Computed values

KLiRh2Pb5 (space group I4/mcm) | DFT (r2SCAN) | net magnetic moment 0.00 μB/atom
Nb2O5 (space group P6_4) | DFT (r2SCAN) | net magnetic moment 0.00 μB/atom
NaPaPd6 (space group P4/mmm) | DFT (r2SCAN) | net magnetic moment 0.00 μB/atom
Ir2GeSb (space group P2_1/m) | DFT (r2SCAN) | net magnetic moment 0.00 μB/atom